Calculated properties

Task: estimate the DFT (PBEsol) result for CaZr2Co2 (space group I4/mmm) (remark: without LO-TO splitting).
Answer: highest-frequency Γ mode without LO–TO splitting 259 cm⁻¹

Task: estimate the DD-RSH-CAM result for monoclinic ordered Sc$_{0.25}$Al$_{0.75}$N (space group Pm) (+1% biaxial strain in the (100) plane).
Answer: theoretical energy band gap 5.3 eV

Q: What does r²SCAN+rVV10 give for monoclinic TlCdFBr$_2$ (space group P2$_1$/m)?
A: The enthalpy of formation is -1.5 eV per atom.

Q: What does DFT (PBEsol) give for tetragonal FeGe$_2$ (space group I4/mcm) (at 9 GPa)?
A: The minimum optical phonon frequency ω$_{min}$ at the Γ point (imaginary modes negative) is 159.8 cm⁻¹.

Q: What does HSE06 hybrid DFT give for KTlH2Br4 (space group I422)?
A: The enthalpy of formation is -0.9 eV per atom.

Q: What does DFT-LDA give for orthorhombic TaW$_5$ (space group Cmmm)?
A: The mean atomic volume is 16 Å³/atom.

Task: estimate the EV93 result for hexagonal CsCaCO$_3$F (space group P$\bar{6}$m2).
Answer: average electron effective mass 0.55 m_0

Q: What does HSE06 hybrid DFT give for Zr2TaSiC4 (space group P3m1) (+1.5% biaxial strain in the (11-20) plane)?
A: The DOS within ~0.2 eV of E$_F$ is 0.368 states/eV per atom, the strain energy is 5.862 meV per atom and the avg. in-plane stress (+ = tension) is 4.510 GPa.